Na$_6$CSe (space group P$\bar{6}$m2) by DFT (r2SCAN) (remark: doubtful: it includes the strain energy of another functional's geometry) → enthalpy of formation 0.0 eV atom⁻¹
GeSi$_2$C$_3$ (space group P3m1) by rVV10 → enthalpy of formation 0.5 eV atom⁻¹
Sb$_2$STe$_2$ (space group P3m1) by PBE+D3(BJ) → enthalpy of formation -0.2 eV atom⁻¹
Pd$_4$S$_5$F$_3$ (space group Imm2) by DFT (PBEsol) (remark: doubtful: it includes the strain energy of another functional's geometry) → enthalpy of formation -0.3 eV atom⁻¹